{"formula": "WTi5C4Si2", "sg": "P3m1", "case": "Bi substituting for Si (next to 6 Ti), 1 in 8", "xc": "GGA-PBEsol", "substitution energy [eV]": 1.35}
{"formula": "orthorhombic manganese tetraboride (MnB₄)", "sg": "Pnnm, orthorhombic", "case": "(010) surface plane, slab thickness = 10.7 Å", "xc": "GGA-PBEsol", "max. atomic spin moment ms [μ_B]": 0.474}